Simulation summary

Compound & Space group & Method & Logarithmic volume derivative of the magnetic moment & K [GPa] \\
\hline
PtFeSc$_{2}$ & P4/mmm & r²SCAN & 1.24 & 98.6 \\
Sc$_{2}$BaAs$_{2}$ & I4/mmm & r2SCAN+rVV10 & 0.27 & 46.9 \\